Simulation summary

With scalar-relativistic PBE0, we obtain for a pair of neutral Si and P atoms in vacuum (lowest electronic state found, head-on collision, by centre-of-mass energy) (remark: not checked against measurements) a distance of closest approach (at 1000 eV) of 0.4053 Å and a distance of closest approach (at 3000 eV) of 0.2447 Å. Calculations on a pair of neutral C and Hf atoms in vacuum (lowest electronic state found, head-on collision, by centre-of-mass energy) with scalar-relativistic CCSD(T) (remark: not checked against measurements; lacks spin-orbit coupling, which matters here; less sure, as one determinant describes the pair poorly) yield a distance of closest approach (at 30 eV) of 1.048 Å.